1. Pt8Ni in I4/mmm, (100) surface, 8.2 Å film: r²SCAN (remark: doubtful) work function 5.19 eV